DFT results

MACE-MPA-0 (machine-learned potential) predicts that a neutral In antisite on the Sr site (In_Sr) (18-fold site) in Al8InSr5 in R-3m, No. 166 (28-atom cell, from the pure elements) has a formation energy of 1.04 eV.